| compound | symmetry | system | method | remark | result |
|---|---|---|---|---|---|
| structurally rearranged OH-functionalized amorphous Al2O3 that has adsorbed 7.2 HCl molecules per square nanometer | - | 1.11 nm² supercell | r2SCAN+rVV10 | a rebuilt layer, which a real surface needn't reach; from a provisional projection; one patch of a glass that a learned potential made | Cl-Al ICOHP (avg.), added Cl attached to 1 Al -5.89 eV; ICOBI-derived mean bond order of Cl–Al bonds formed by added Cl having 1 Al in the first coordination shell 0.68 |
| step c-[CH(SiH)CHCHCHCH](ad) → c-[CH(Si)CHCHCHCH](ad) + H(ad) on the Si-terminated (112) facet of tetragonal-phase MoSi2 | - | - | harmonic transition-state theory on optB88-vdW//rev-vdW-DF2 | the same calculation in rev-vdW-DF2 missed its lab check on barriers; the surface itself rearranges; the barrier may be too low, as DFT didn't follow the whole path | log10 k_f(200 °C) in s⁻¹ 6.0; log10 k_f(300 °C) in s⁻¹ 7.4; log10 k_f(400 °C) in s⁻¹ 8.4; log10 of the reverse rate coefficient in s⁻¹ per surface site at 300 °C, for unit coverages of the reacting species 6.2 |
| cubic BN (boron nitride) | F-43m, No. 216 | boron-site hafnium (HfB), q = +1, n_def = 1 × 10²⁰ cm⁻³, no scattering by free carriers | r2SCAN + T-matrix and Boltzmann transport | this method missed its lab check on dopants that give free carriers | average mass-only phonon-defect scattering rate at 3 THz 8.6 ns⁻¹; average mass-only phonon-defect scattering rate at 4 THz 71 ns⁻¹; average mass-only phonon-defect scattering rate at 6 THz 630 ns⁻¹; average mass-only phonon-defect scattering rate at 8 THz 110 ns⁻¹; average mass-only phonon-defect scattering rate at 12 THz 55 ns⁻¹; average mass-only phonon-defect scattering rate at 16 THz 54 ns⁻¹ |
| RuCl⁺ + OH + 2e⁻ channel in electron ionization of gas-phase RuCl(OH) | - | - | PBE0-D3(BJ)//ωB97X-D3(BJ) | not checked against measurements | 0 K thermochemical limit for the reaction 11.89 eV |